Simulation summary

The reaction O-H* + Ru(EtCp)(NC4H4) → O-Ru(NC4H4)* + EtCpH (Ru(EtCp)(NC4H4) = (ethylcyclopentadienyl)(pyrrolyl)ruthenium) on OH-covered Cu2O(100) (5.6 bridging OH per nm²), a model for native Cu oxide (1.43 nm² cell, gas at 10 Pa) was studied in transition-state theory on optB88-vdW//r2SCAN+rVV10 (remark: r2SCAN+rVV10 missed its lab check on sticking probabilities; a lower path may exist; with estimated vibrations), where its log10 of the rate constant of the reaction from the adsorbed state in s⁻¹ (250 °C) equals -5.9. Within transition-state theory on optB88-vdW//r2SCAN+rVV10, the reaction Ru(tmm)(CO)3 → Ru(tmm)(CO)2* + CO* (Ru(tmm)(CO)3 = tricarbonyl(trimethylenemethane)ruthenium) at a full inhibitor layer of thiophene (bound by thiophene → C4H4S*; 2.5 per nm²), less one molecule per cell, on clean ruthenium (0001) surface (1.57 nm² cell, gas at 10 Pa) (remark: not checked against measurements; from a constrained structure, not a true saddle; the inhibitors move aside, over an unknown barrier; the top may be a constrained point on the way into the layer; with estimated vibrations) is found to have a log10 of the rate constant of the reaction from the adsorbed state in s⁻¹ (250 °C) of 7.9. Within transition-state theory on rev-vdW-DF2//r2SCAN+rVV10, the reaction BuSH → SBu* + H* (by S-H scission; BuSH = butanethiol) on a-TiO2 (4.1 OH/nm²) (1.46 nm² cell, gas at 10 Pa) (remark: this method missed its lab check on sticking probabilities; one patch of a glass that a learned potential made; with estimated vibrations) is found to have a log10 of the rate constant of the reaction from the adsorbed state in s⁻¹ (250 °C) of 9.0. The reaction AlMe2(OiPr) → AlMe(OiPr)* + Me* (AlMe2(OiPr) = isopropoxodimethylaluminium) on clean (100)-oriented TiN surface (1.16 nm² cell, gas at 10 Pa) was studied in transition-state theory on rev-vdW-DF2//r2SCAN+rVV10 (remark: this method missed its lab check on sticking probabilities; with estimated vibrations), where its log10 of the rate constant of the reaction from the adsorbed state in s⁻¹ (250 °C) equals -6.1. The reaction AlMe3 → AlMe2* + Me* (AlMe3 = trimethylaluminium) at a full inhibitor layer of bis(dimethylamino)dimethylsilane (bound by SiMe2(NMe2)2 + H* → SiC4H12N* + C2H7N; 1.8 per nm²) on a-Al2O3 (7.2 OH/nm²) (1.11 nm² cell, gas at 10 Pa) was studied in transition-state theory on HSE06-D3(BJ)//r2SCAN+rVV10 (remark: not checked against measurements; from a constrained structure, not a true saddle; one patch of a glass that a learned potential made; the slab has a lower form; the true top may be higher; with estimated vibrations), where its log10 of the rate constant of the reaction from the adsorbed state in s⁻¹ (250 °C) equals -1.3. Within transition-state theory on HSE06-D3(BJ)//r2SCAN+rVV10, the reaction BuSH → SBu* + H* (by S-H scission; BuSH = butanethiol) on a-InGaZnO4 (6.9 OH/nm²) (1.16 nm² cell, gas at 10 Pa) (remark: r2SCAN+rVV10 missed its lab check on sticking probabilities; a lower path may exist; one patch of a glass that a learned potential made; the slab has a lower form; with estimated vibrations) is found to have a log10 of the rate constant of the reaction from the adsorbed state in s⁻¹ (250 °C) of 7.9. Within transition-state theory on HSE06-D3(BJ)//r2SCAN+rVV10, the reaction N-H* + Ru(chd)(CO)3 → N-Ru(CO)3(chd·H)* (Ru(chd)(CO)3 = tricarbonyl(1,3-cyclohexadiene)ruthenium) on amorphous Si3N4 with 4.3×10¹⁴ cm⁻² NH2 and 4.3×10¹⁴ cm⁻² NH (1.16 nm² cell, gas at 10 Pa) (remark: r2SCAN+rVV10 missed its lab check on sticking probabilities; a lower path may exist; its edge-sharing tetrahedra may be unusually reactive; one patch of a glass that a learned potential made; the slab has a lower form; with estimated vibrations) is found to have a log10 of the rate constant of the reaction from the adsorbed state in s⁻¹ (250 °C) of -9.2. The reaction [C2H3O2]* + Ti(NMe2)4 → NMe2* + [C2H3O2]Ti(NMe2)3 (Ti(NMe2)4 = tetrakis(dimethylamido)titanium) at a full inhibitor layer of acetic acid (bound by AcOH + OH* → C2H3O2* + H2O; 3.4 per nm²), less one molecule per cell, on a-SiO2 (4.1 OH/nm²) (1.45 nm² cell, gas at 10 Pa) was studied in transition-state theory on ωB97M-V//r2SCAN+rVV10 (remark: not checked against measurements; an unconfirmed saddle; one patch of a glass that a learned potential made; the slab has a lower form; with estimated vibrations), where its log10 of the rate constant of the reaction from the adsorbed state in s⁻¹ (250 °C) equals 1.8. Within transition-state theory on rev-vdW-DF2//r2SCAN+rVV10, the reaction O-[C3H9Si]* + Hf(MeCp)2Me(OMe) → O-Hf(MeCp)2(OMe)* + [C3H9Si]Me (Hf(MeCp)2Me(OMe) = methoxo(methyl)bis(methylcyclopentadienyl)hafnium) at a full inhibitor layer of (dimethylamino)trimethylsilane (bound by SiMe3(NMe2) + H* → SiC3H9* + C2H7N; 2.5 per nm²), less one molecule per cell, on amorphous HfO2 with 6.7 OH per nm² (1.19 nm² cell, gas at 10 Pa) (remark: not checked against measurements; an unconfirmed saddle; one patch of a glass that a learned potential made; with estimated vibrations) is found to have a log10 of the rate constant of the reaction from the adsorbed state in s⁻¹ (250 °C) of -19.3. Within transition-state theory on optB88-vdW//r2SCAN+rVV10, the reaction SiMe3(NMe2) → SiMe3* + NMe2* (SiMe3(NMe2) = (dimethylamino)trimethylsilane) on bare WC(0001), ending in W (0.88 nm² cell, gas at 10 Pa) (remark: r2SCAN+rVV10 missed its lab check on sticking probabilities; a higher saddle may lie on the way; a lower, reacted state exists; an unconfirmed saddle; with estimated vibrations) is found to have a log10 of the rate constant of the reaction from the adsorbed state in s⁻¹ (250 °C) of 4.1. Within transition-state theory on rev-vdW-DF2//r2SCAN+rVV10, the reaction [C2H5O]* + HfCl4 → Cl* + [C2H5O]HfCl3 at a full inhibitor layer of ethanol (bound by EtOH → C2H5O* + ½ H2; 4.7 per nm²) on clean copper (111) surface (1.48 nm² cell, gas at 10 Pa) (remark: not checked against measurements; a lower path may exist; from a constrained structure, not a true saddle; the top may be a constrained point on the way into the layer; with estimated vibrations) is found to have a log10 of the rate constant of the reaction from the adsorbed state in s⁻¹ (250 °C) of 9.4. Within transition-state theory on optB88-vdW//r2SCAN+rVV10, the reaction SiH3Me → SiH2Me* + H* (SiH3Me = methylsilane) on chlorine-passivated Si0.5Ge0.5(100)-(2×1) surface with a single Cl on every dimer atom (1.22 nm² cell, gas at 10 Pa) (remark: r2SCAN+rVV10 missed its lab check on sticking probabilities; one random arrangement of the alloy; with estimated vibrations) is found to have a log10 of the rate constant of the reaction from the adsorbed state in s⁻¹ (250 °C) of -5.3. Within transition-state theory on rev-vdW-DF2//r2SCAN+rVV10, the reaction MoCl5 → MoCl4* + Cl* at a full inhibitor layer of butanethiol (bound by BuSH + OH* → C4H9S* + H2O; 4.1 per nm²), less one molecule per cell, on amorphous MoO3 with 4.1 OH/nm² (model of the native oxide on Mo) (1.46 nm² cell, gas at 10 Pa) (remark: not checked against measurements; a structure isn't fully relaxed; from a constrained structure, not a true saddle; may be too low, as electrons probably enter the slab's coarsely sampled conduction band; one patch of a glass that a learned potential made; with estimated vibrations) is found to have a log10 of the rate constant of the reaction from the adsorbed state in s⁻¹ (400 °C) of 7.6. Within transition-state theory on optB88-vdW//r2SCAN+rVV10, the reaction [C6H6N]* + Ru(tmm)(CO)3 → [C6H6N]Ru(tmm)(CO)2* + CO (Ru(tmm)(CO)3 = tricarbonyl(trimethylenemethane)ruthenium) at a full inhibitor layer of aniline (bound by aniline → C6H6N* + H*; 4.5 per nm²), less one molecule per cell, on clean C54-TiSi2(001) surface (1.57 nm² cell, gas at 10 Pa) (remark: not checked against measurements; from a constrained structure, not a true saddle; the slab has a lower form; with estimated vibrations) is found to have a log10 of the rate constant of the reaction from the adsorbed state in s⁻¹ (250 °C) of -20.0. Within transition-state theory on optB88-vdW//r2SCAN+rVV10, the reaction Hf(NMe2)4 → HfC8H24N4(H2)* (in which the surface's O-H bond parts, with what it took from the surface in brackets; Hf(NMe2)4 = tetrakis(dimethylamido)hafnium) at a full inhibitor layer of trimethoxy(propyl)silane (bound by Si(nPr)(OMe)3 + H* → SiC5H13O2* + CH4O; 1.6 per nm²) on a-Ta2O5 (4.7 OH/nm²) (1.27 nm² cell, gas at 10 Pa) (remark: not checked against measurements; from a constrained structure, not a true saddle; one patch of a glass that a learned potential made; the slab has a lower form; the top may be a constrained point on the way into the layer; with estimated vibrations) is found to have a log10 of the rate constant of the reaction from the adsorbed state in s⁻¹ (250 °C) of -2.7. Within transition-state theory on optB88-vdW//r2SCAN+rVV10, the reaction O-[C5H13O2Si]* + Ru(EtCp)2 → O-Ru(EtCp)* + [C5H13O2Si]EtCp (Ru(EtCp)2 = bis(ethylcyclopentadienyl)ruthenium) at a full inhibitor layer of trimethoxy(propyl)silane (bound by Si(nPr)(OMe)3 + H* → SiC5H13O2* + CH4O; 2.0 per nm²), less one molecule per cell, on amorphous WO3 slab with a surface OH density of 4.1 per nm², modeling the native oxide on tungsten (1.46 nm² cell, gas at 10 Pa) (remark: not checked against measurements; from a constrained structure, not a true saddle; one patch of a glass that a learned potential made; with estimated vibrations) is found to have a log10 of the rate constant of the reaction from the adsorbed state in s⁻¹ (250 °C) of -38.1. Within transition-state theory on optB88-vdW//r2SCAN+rVV10, the reaction AlMe2(OiPr) → AlMe(OiPr)* + Me* (AlMe2(OiPr) = isopropoxodimethylaluminium) on bare W(110) (1.13 nm² cell, gas at 10 Pa) (remark: r2SCAN+rVV10 missed its lab check on sticking probabilities; an unconfirmed saddle; with estimated vibrations) is found to have a log10 of the rate constant of the reaction from the adsorbed state in s⁻¹ (250 °C) of 12.8. Within transition-state theory on HSE06-D3(BJ)//r2SCAN+rVV10, the reaction Hf(OiPr)4 → Hf(OiPr)3* + OiPr* (Hf(OiPr)4 = tetraisopropoxohafnium) on wz-CoO(0001) with 5.7 bridging OH nm⁻², as a model of the native oxide on cobalt (1.40 nm² cell, gas at 10 Pa) (remark: r2SCAN+rVV10 missed its lab check on sticking probabilities; includes a rearrangement of the surface; the saddle may be that of another motion; with estimated vibrations) is found to have a log10 of the rate constant of the reaction from the adsorbed state in s⁻¹ (250 °C) of 3.1. The reaction Si-H* + PH2(tBu) → Si-PH2* + isobutane (PH2(tBu) = (tert-butyl)phosphine) on H/Si(110) (1 H on each first-layer Si) (1.25 nm² cell, gas at 10 Pa) was studied in transition-state theory on optB88-vdW//r2SCAN+rVV10 (remark: r2SCAN+rVV10 missed its lab check on sticking probabilities; from a constrained structure, not a true saddle; with estimated vibrations), where its log10 of the rate constant of the reaction from the adsorbed state in s⁻¹ (250 °C) equals -20.3. Within transition-state theory on rev-vdW-DF2//r2SCAN+rVV10, the reaction Ge-H* + BCl3 → Ge-BCl2* + HCl on H/Ge(100)-(2×1) at one H per dimer atom (1.28 nm² cell, gas at 10 Pa) (remark: this method missed its lab check on sticking probabilities; with estimated vibrations) is found to have a log10 of the rate constant of the reaction from the adsorbed state in s⁻¹ (250 °C) of 0.4.